* 3C-SiC (F-43m), P on Si's site next to interstitial H, 3C polytype, charge +1, spin 1/2, about C3v symmetry, nucleus: C with 4 Si at 1.86 to 1.89 Å, 4.37 Å from the atom with the most spin, mean of 3 alike: HSE06 (remark: this charge is never the stable one) isotropic ¹³C hyperfine coupling a 22.6 MHz, axial ¹³C hyperfine coupling b (A∥ = a + 2b) 1.64 MHz, net spin on the atom (in its Voronoi cell) 0.018 electrons, net s spin on the atom (in its PAW sphere) 0.003 electrons, net p spin on the atom (in its PAW sphere) 0.009 electrons
* C (Fd-3m), substitutional beryllium impurity adjacent to a carbon interstitial (Be_C–C_i), charge -1, spin 1/2, about C1 symmetry, nucleus: C with 3 C at 1.25 to 1.45 Å and 1 Be at 1.82 Å, part of the defect, 1.25 Å from the atom with the most spin: DD-PBE0 on HSE06 geometries (remark: this charge is never the stable one) isotropic ¹³C hyperfine coupling a -25.3 MHz, axial ¹³C hyperfine coupling b (A∥ = a + 2b) -6.55 MHz, net spin on the atom (in its Voronoi cell) -0.026 electrons